Calculations on a neutral Ta vacancy (V_Ta) (11-fold site) in Ta-Al compound Ta₅Al₃ (Fmmm, orthorhombic) (supercell size: 32 atoms) with HSE03+SOC yield a density of states within about 0.4 eV of the Fermi energy of 0.442 states/eV per atom. With r²SCAN+SOC, we obtain for the strontium palladium phosphide SrPdP (P2₁3, cubic) a density of states within about 0.4 eV of the Fermi energy of 0.373 states/eV per atom. With r²SCAN+rVV10, we obtain for Au incorporated on the Pt sublattice (Au_Pt) in La-Ir-Pt compound LaIr₃Pt₂ (P6/mmm, hexagonal) (on 1 of 12 sublattice sites) a density of states within about 0.4 eV of the Fermi energy of 0.740 states/eV per atom. With r2SCAN meta-GGA, we obtain for a neutral Ni vacancy (V_Ni) in Pd-Ni-Cu-In compound PdNiCuIn₂ (P3m1, trigonal) (supercell size: 30 atoms) a density of states within about 0.4 eV of the Fermi energy of 0.467 states/eV per atom. With r2SCAN meta-GGA, we obtain for neutral Hf on the Al site (Hf_Al) in Hf₃Rh₂NiInAl₂ (Cm, monoclinic) (supercell size: 27 atoms) a density of states within about 0.4 eV of the Fermi energy of 0.439 states/eV per atom. Calculations on Pt incorporated on the Nb sublattice (Pt_Nb) in 1T-NbS₂ (P3̄m1, trigonal) (on 1 of 9 sublattice sites) with rVV10 yield a density of states within about 0.4 eV of the Fermi energy of 0.522 states/eV per atom. With r²SCAN+rVV10, we obtain for a neutral O interstitial in Mg3Hf2TaN6 (C2/m) (36-atom cell) a density of states within about 0.4 eV of the Fermi energy of 0.086 states/eV per atom. With HSE06 hybrid DFT, we obtain for neutral Cu on the Pd site (Cu_Pd) (site 6 of 7) in Pd-Cu-Bi compound Pd₁₄CuBi (Amm2, orthorhombic) (supercell size: 32 atoms) a density of states within about 0.4 eV of the Fermi energy of 0.891 states/eV per atom. Calculations on V₅B₂P (I4/mcm, tetragonal) with MGGAC yield a density of states within about 0.4 eV of the Fermi energy of 0.328 states/eV per atom. With r2SCAN meta-GGA, we obtain for Ti incorporated on the Ca sublattice (Ti_Ca) in Ca-Pt-Ni compound Ca₂PtNi₃ (R3̄m, rhombohedral) (on 1 of 8 sublattice sites) a density of states within about 0.4 eV of the Fermi energy of 0.790 states/eV per atom. Calculations on Au incorporated on the Pt sublattice (Au_Pt) (site 1 of 5) in V-Pt-Zn compound VPt₁₄Zn (P4/mmm, tetragonal) (on 1 of 28 sublattice sites) with HISS yield a density of states within about 0.4 eV of the Fermi energy of 0.615 states/eV per atom. Calculations on Zr4CuN2 (P21/m) with DFT (PBEsol) yield a density of states within about 0.4 eV of the Fermi energy of 0.515 states/eV per atom. With DFT-LDA, we obtain for Fe2AlSi (Pm-3m) a density of states within about 0.4 eV of the Fermi energy of 0.847 states/eV per atom. With DFT (PBEsol), we obtain for C incorporated on the N sublattice (C_N) (site 5 of 7) in hafnium zirconium titanium nitride Hf₃Zr₃TiN₇ (I4mm, tetragonal) (with 14.3% carbon) a density of states within about 0.4 eV of the Fermi energy of 0.321 states/eV per atom. With OFR2, we obtain for a neutral vanadium vacancy (Vac_V) in V₄PS₈ (F4̄3m, cubic) (supercell size: 26 atoms) a density of states within about 0.4 eV of the Fermi energy of 0.407 states/eV per atom, a DOS spin polarization near EF of -28.83 %, a total spin magnetic moment of the cell of 5.903 μ_B and a largest local magnetic moment (spin contribution) of 1.043 μ_B. Calculations on a neutral La vacancy (site 1 of 5) in La14YAl (P4/mmm) (32-atom cell) with rev-vdW-DF2 yield a density of states within about 0.4 eV of the Fermi energy of 1.412 states/eV per atom.